Calculated properties

When Cl substituting for Al at the Σ7 (321)[-111] symmetric tilt grain boundary in CsCl-type RuAl (substitutional at the most compressed Al site, one solute per 1.00 nm²) is calculated with DFT-r2SCAN (remark: not checked against measurements), the segregation energy from a substitutional site in bulk RuAl (negative if bound) is -0.99 eV.